At the rev-vdW-DF2 level, adsorbed CHOH on the Si termination of C49-TiSi2(021) (indexed with a < c < b) shows a shortest adsorbate-to-substrate C–Si bond distance of 1.85 angstrom, a shortest adsorbate-to-substrate C–Ti bond distance of 2.30 angstrom, a shortest adsorbate-to-substrate O–Ti bond distance of 2.19 angstrom, a d(C–H) in the adsorbate of 1.10 angstrom, a d(C–O) in the adsorbate of 1.46 angstrom and a d(O–H) in the adsorbate of 0.99 angstrom. According to rev-vdW-DF2, CH adsorbed on Si-terminated ZrSi2(021) (axes c < a < b) has a shortest adsorbate-to-substrate C–Si bond distance of 1.88 angstrom, a shortest adsorbate-to-substrate C–Zr bond distance of 2.51 angstrom and a d(C–H) in the adsorbate of 1.10 angstrom. At the rev-vdW-DF2 level, CH3CH2CH adsorbed at the (011) face of IrSi with Si termination (axis convention b < a < c) shows a shortest adsorbate-to-substrate C–Si bond distance of 1.85 angstrom, a shortest adsorbate-to-substrate C–Ir bond distance of 2.21 angstrom, a length of the longest C-H bond within the adsorbed species of 1.11 angstrom and a length of the longest C-C bond within the adsorbed species of 1.53 angstrom. According to rev-vdW-DF2, adsorbed CHCCH on NiSi(111) (mixed Ni/Si termination, 10.4 Si/nm² preadsorbed) (surface cell area 1.16 nm²) (remark: the surface itself rearranges) has a shortest adsorbate-to-substrate C–Si bond distance of 1.91 angstrom, a length of the longest C-H bond within the adsorbed species of 1.11 angstrom and a length of the longest C-C bond within the adsorbed species of 1.50 angstrom. At the rev-vdW-DF2 level, adsorbed CH3CH(CH3)NCHC on Si-terminated CoSi2(111) shows a shortest adsorbate-to-substrate C–Si bond distance of 1.81 angstrom, a shortest adsorbate-to-substrate C–Co bond distance of 1.92 angstrom, a shortest adsorbate-to-substrate N–Si bond distance of 1.80 angstrom, a length of the longest C-C bond within the adsorbed species of 1.53 angstrom and a length of the longest C-N bond within the adsorbed species of 1.48 angstrom. According to rev-vdW-DF2, C2H2 adsorbed at the (011) face of PtSi with Si termination (axis convention b < a < c) has a shortest adsorbate-to-substrate C–Si bond distance of 1.91 angstrom, a d(C–H) in the adsorbate of 1.10 angstrom and an adsorbate C–C bond length of 1.36 angstrom. According to rev-vdW-DF2, CH3CH(CH3)C(CH3)CH3 on the Ru/Si-terminated CsCl-type RuSi(110) surface has a shortest adsorbate-to-substrate C–Si bond distance of 2.01 angstrom and a length of the longest C-C bond within the adsorbed species of 1.55 angstrom. At the rev-vdW-DF2 level, CH3 adsorbed on Ni-terminated δ-Ni2Si(100) (axes b < a < c) shows a shortest adsorbate-to-substrate C–Si bond distance of 1.97 angstrom, a shortest adsorbate-to-substrate C–Ni bond distance of 2.20 angstrom, a shortest adsorbate-to-substrate H–Ni bond distance of 1.79 angstrom and a length of the longest C-H bond within the adsorbed species of 1.15 angstrom. At the rev-vdW-DF2 level, CH2CH(ads) on hex. MoSi2(10-11) (Si-term.) shows a shortest adsorbate-to-substrate C–Si bond distance of 1.87 angstrom, a shortest adsorbate-to-substrate C–Mo bond distance of 2.34 angstrom, a length of the longest C-H bond within the adsorbed species of 1.10 angstrom and an adsorbate C–C bond length of 1.40 angstrom. According to rev-vdW-DF2, cyclo[C(CH2CH3)(SiI3)CHCHCHCH]/NiSi2(111) adsorption system (Si-terminated surface) has a shortest adsorbate-to-substrate C–Si bond distance of 1.98 angstrom, a length of the longest C-C bond within the adsorbed species of 1.58 angstrom, a d(C–Si) in the adsorbate of 1.94 angstrom and a length of the longest Si-I bond within the adsorbed species of 2.49 angstrom. According to rev-vdW-DF2, adsorbed CHC on CoSi(100) (mixed Co/Si termination, 13.7 Si/nm² preadsorbed) (surface cell area 1.17 nm²) has a shortest adsorbate-to-substrate C–Si bond distance of 1.84 angstrom, an adsorbate C–C bond length of 1.35 angstrom and a d(C–H) in the adsorbate of 1.10 angstrom. According to rev-vdW-DF2, adsorbed CHNH2 on Si-terminated Mo3Si(110) has a shortest adsorbate-to-substrate C–Si bond distance of 1.89 angstrom, a shortest adsorbate-to-substrate C–Mo bond distance of 2.22 angstrom, a shortest adsorbate-to-substrate N–Mo bond distance of 2.26 angstrom, a d(C–H) in the adsorbate of 1.10 angstrom, a d(C–N) in the adsorbate of 1.49 angstrom and a d(N–H) in the adsorbate of 1.03 angstrom.